Computed values

Si-terminated IrSi(011) slab (axes b < a < c) carrying adsorbed SiClI; rev-vdW-DF2; shortest Si-Ir distance (adsorbate Si, surface Ir) 2.32 Å; shortest I-Si distance (adsorbate I, surface Si) 2.77 Å; d_Cl–Si of the adsorbed species 2.08 Å; d_Si–I of the adsorbed species 2.66 Å
Si₂ on Al/Ir-terminated IrAl(110); rev-vdW-DF2; shortest Si-Ir distance (adsorbate Si, surface Ir) 2.40 Å; shortest Si-Al distance (adsorbate Si, surface Al) 2.53 Å; r(Si–Si) within the adsorbate 2.49 Å